formula; system; method; remark; result
a-Si3N4 slab terminated by NH2 (4.3 nm⁻²) and NH (4.3 nm⁻²); "reaction Mo(CO)6 → MoC6O6(NH2)* (in which the surface's Si-N bond parts, with what it took from the surface in brackets) at a full inhibitor layer of acetic acid (bound by AcOH + NH2* → C2H3O2* + NH3; 4.3 per nm²), less one molecule per cell,, supercell area of 1.16 nm²"; ωB97M-V//r2SCAN+rVV10; "not checked against measurements; its edge-sharing tetrahedra may be unusually reactive; one patch of a glass that a learned potential made; the slab has a lower form"; "transition-state energy relative to the separated reactants 1.13 eV; activation barrier from the adsorbed state 1.80 eV; ΔE_TS, inhibited minus uninhibited surface, each at its best site -0.03 eV; ΔE_rxn (separated reactants → adsorbed products) -0.52 eV"
amorphous SiO2 with 4.1 OH per 100 Å² of surface; "reaction O-H* + MoO2Cl2 → O-MoO2Cl* + HCl at a full inhibitor layer of trimethoxy(propyl)silane (bound by Si(nPr)(OMe)3 + H* → SiC5H13O2* + CH4O; 2.8 per nm²), supercell area of 1.45 nm²"; optB88-vdW//r2SCAN+rVV10; "not checked against measurements; one patch of a glass that a learned potential made; the slab has a lower form"; "transition-state energy relative to the separated reactants 0.95 eV; activation barrier from the adsorbed state 1.46 eV; ΔE_rxn (separated reactants → adsorbed products) 0.90 eV; E(separated products) − E(separated reactants) 0.59 eV"
bare (0001) face of ruthenium; "reaction [C4H9S]* + Hf(MeCp)2Me(OMe) → Me* + [C4H9S]Hf(MeCp)2(OMe) (Hf(MeCp)2Me(OMe) = methoxo(methyl)bis(methylcyclopentadienyl)hafnium) at a full inhibitor layer of butanethiol (bound by BuSH → C4H9S* + ½ H2; 5.7 per nm²), less one molecule per cell,, supercell area of 1.57 nm²"; r2SCAN+rVV10; "not checked against measurements; from a constrained structure, not a true saddle"; "transition-state energy relative to the separated reactants 3.12 eV; activation barrier from the adsorbed state 3.89 eV"
amorphous Al2O3 with 7.2 OH per 100 Å² of surface; "reaction O-H* + MoCp2H2 → O-MoH2(C5H5)* + CpH (MoCp2H2 = bis(cyclopentadienyl)dihydridomolybdenum) at a full inhibitor layer of acetic acid (bound by AcOH + OH* → C2H3O2* + H2O; 5.4 per nm²), less one molecule per cell,, supercell area of 1.11 nm²"; ωB97M-V//r2SCAN+rVV10; "not checked against measurements; a higher saddle may lie on the way; an unconfirmed saddle; one patch of a glass that a learned potential made; the reference layer relaxed to a lower form; the slab has a lower form"; "transition-state energy relative to the separated reactants 3.31 eV; activation barrier from the adsorbed state 4.24 eV; ΔE_TS, inhibited minus uninhibited surface, each at its best site 2.37 eV"
bare (111) face of copper; "reaction Ru(EtCp)2 → Ru(EtCp)* + EtCp* (Ru(EtCp)2 = bis(ethylcyclopentadienyl)ruthenium) at a full inhibitor layer of iodoethane (bound by EtI → C2H5* + I*; 2.7 per nm²), supercell area of 1.48 nm²"; r2SCAN+rVV10; "not checked against measurements; a surface atom is drawn up, over an unknown barrier; from a constrained structure, not a true saddle"; "transition-state energy relative to the separated reactants 2.76 eV; activation barrier from the adsorbed state 3.48 eV; ΔE_TS, inhibited minus uninhibited surface, each at its best site 2.89 eV"
amorphous HfO2 with 6.7 OH per 100 Å² of surface; "reaction MoO2Cl2 → MoO2Cl* + Cl* at a full inhibitor layer of acetylacetone (enol) (bound by Hacac + OH* → C5H7O2* + H2O; 3.3 per nm²), less one molecule per cell,, supercell area of 1.19 nm²"; HSE06-D3(BJ)//r2SCAN+rVV10; "not checked against measurements; from a constrained structure, not a true saddle; one patch of a glass that a learned potential made; the top may be a constrained point on the way into the layer"; "transition-state energy relative to the separated reactants -0.02 eV; ΔE_TS, inhibited minus uninhibited surface, each at its best site 1.82 eV"
bare (110) face of tungsten; "reaction MoCl5 → MoCl4* + Cl* at a full inhibitor layer of pentanenitrile (bound by BuCN → C5H8N* + ½ H2; 2.7 per nm²), supercell area of 1.48 nm²"; r2SCAN+rVV10; "not checked against measurements; an unconfirmed saddle; the inhibitors move aside, over an unknown barrier"; "transition-state energy relative to the separated reactants -1.83 eV; activation barrier from the adsorbed state 0.27 eV; ΔE_TS, inhibited minus uninhibited surface, each at its best site 4.93 eV"
clean (100)-oriented TiN surface; "reaction Mo(C6H6)2 → C12H11Mo* + H* (by C-H scission, on the surface's metal atoms) at a full inhibitor layer of bis(dimethylamino)dimethylsilane (bound by SiMe2(NMe2)2 → SiC4H12N* + C2H6N*; 1.1 per nm²), supercell area of 1.78 nm²"; rev-vdW-DF2//r2SCAN+rVV10; "not checked against measurements; a structure isn't fully relaxed; from a constrained structure, not a true saddle"; "transition-state energy relative to the separated reactants 1.47 eV; ΔE_TS, inhibited minus uninhibited surface, each at its best site 1.00 eV"